Simulation summary

At the PBE0-D3(BJ)/SMD//B3LYP-D4 level, the aqueous cleavage of the Si-H bond of Si(SiH3)(PH2)(OH)-H (a cluster model of silicon with phosphorus) by F⁻ (associative attack at 1 molar etchant, with 3 more water molecules included explicitly) (remark: this method missed its lab check; rough, as its top isn't a saddle) shows a Δ‡G at 25 °C (greatest increase from the reactants or any preceding local minimum) of 81.7 kJ mol⁻¹ and a common logarithm of the transition-state theory (TST) rate per bond per second in 1 molar etchant at 25 °C of -1.5.
At the transition-state theory on optB88-vdW//r2SCAN+rVV10 level, the reaction O-H* + Zr(NMe2)4 → O-Zr(NMe2)3* + HNMe2 (Zr(NMe2)4 = tetrakis(dimethylamido)zirconium) on O-covered TiN(111) (1 ML O in the sites the next N layer would occupy), 1/3 of the O carrying H (0.93 nm² surface unit cell, gas-phase pressure of 10 Pa) (remark: r2SCAN+rVV10 missed its lab check on sticking probabilities; a lower, reacted state exists; from a constrained structure, not a true saddle; with estimated vibrations) shows a log10 of the net rate per site in s⁻¹ at 150 °C, for this reaction in the absence of competing ones of 4.2, a log10 of the net rate per site in s⁻¹ at 250 °C, for this reaction in the absence of competing ones of 4.1, a log10 of the net rate per site in s⁻¹ at 350 °C, for this reaction in the absence of competing ones of 4.1 and a log10 of the net rate per site in s⁻¹ at 450 °C, for this reaction in the absence of competing ones of 4.1.
According to ωB97M-V without VV10//ωB97X-D3(BJ), gaseous SiF(SH) (name: fluoro(sulfanyl)silicon) has a permanent dipole moment (PDM) of 1.60 D.
At the ωB97X-D3(BJ) level, gaseous SeOBr2 (name: dibromooxoselenium) shows a zero-point energy of 0.137 eV.
At the HSE06 on r2SCAN geometries level, an In atom (bonded to 5 O; 2.85 Å from the defect) at interstitial H (charge -1; as a hydroxyl; nearest metals Ga at 2.6 Å, Ga at 2.6 Å, In at 2.8 Å, Ga at 3.1 Å and Ga at 3.1 Å) in amorphous In-Ga-O with In:Ga = 1:5 (remark: such values missed their lab check, which had only other elements; a learned potential made the glass; metals trap two of the electrons, and in HSE06 such forms are almost never as stable as charge +1) shows a C_Q(¹¹⁵In) of 145 MHz.
At the rev-vdW-DF2 level, Sc-for-Mo substitution in a freestanding 2H-phase MoTe₂ monolayer (remark: such values missed their lab check) shows a (1+/0) CTL above the VBM of -0.18 eV, a (1+/0) CTL below the CBM of 1.29 eV, a charge-state transition energy E(+1/0) on the absolute vacuum scale of -5.26 eV, a (0/1-) CTL above the VBM of 0.51 eV, a (0/1-) CTL below the CBM of 0.60 eV and a charge-state transition energy E(0/-1) on the absolute vacuum scale of -4.57 eV.
At the harmonic transition-state theory on optB88-vdW//rev-vdW-DF2 level, the reaction Mo((CH3)3CN)(NH3)* → Mo((CH3)3CNH)(NH2)* on Mo/N-terminated β-Mo2N(001) (remark: the same calculation in rev-vdW-DF2 missed its lab check on barriers; the program warned about an electronic state) shows a log10 of the reverse rate coefficient in s⁻¹ at 300 °C of -5.4.
At the transition-state theory on optB88-vdW//r2SCAN+rVV10 level, the reaction EtSH → SEt* + H* (by S-H scission; EtSH = ethanethiol) on amorphous HfO2 with 6.7 OH per nm² (1.19 nm² cell, gas at 10 Pa) (remark: r2SCAN+rVV10 missed its lab check on sticking probabilities; one patch of a glass that a learned potential made; other bonds change too; the product can fall back, so it assumes a further step that takes 1 s; with estimated vibrations) shows a log10 of the net rate per site in s⁻¹ at 150 °C, for this reaction in the absence of competing ones of -4.3, a log10 of the net rate per site in s⁻¹ at 250 °C, for this reaction in the absence of competing ones of -6.0, a log10 of the net rate per site in s⁻¹ at 350 °C, for this reaction in the absence of competing ones of -7.2 and a log10 of the net rate per site in s⁻¹ at 450 °C, for this reaction in the absence of competing ones of -8.0.
According to PBEsol, wurtzite GaN doped with 8.33% Gd on the cation sites (σ = 0, single SQS configuration, Ga₄₄Gd₄N₄₈) (remark: not checked against measurements) has an a-axis lattice constant of 3.239 Å and a unit-cell parameter c of 5.228 Å.
According to HSE06, a Si dangling bond (backed by two Si and one Ge, a model of the Pb1 centre) near the interface of SiO₂ on strained Si₀.₇₅Ge₀.₂₅(001), lattice-matched in-plane to Si (1.0 Å into the Si0.75Ge0.25 from interface 1, total charge 0, reaction: Si-H + H2O → Si-OH + H2) (remark: one path at one site in one model; not checked against measurements) has a forward barrier height of 2.15 eV.
According to r2SCAN+rVV10, an F atom (in a molecule with no bond to the surface; bonded to C; one of 6 alike) of intact adsorbed hexafluoroacetylacetone (enol) on amorphous SiO2 with 4.1 Si-CH3 per nm² (coverage 0.69 per nm²) (remark: one small patch, and a learned potential made the glass; at best metastable, as a reacted form is lower) has a r(F-C) of 1.35 Å and a height h above the top non-H atom of the adsorbate-free slab of 1.8 Å.
At the HSE06 + Boltzmann transport with a constant mean free path level, CaRh2Si2 (I4/mmm) (r2SCAN structure) (remark: the same calculation in r2SCAN missed its lab check; the mean Hall coefficient's sign depends on the scattering that is assumed) shows an effective carrier density derived from the magnitude of the averaged Hall coefficient at 295 K of 12.2 ×10²² cm⁻³ and a Hall mobility per nanometre of carrier mean free path (T = 295 K) of 0.303 cm2/V·s.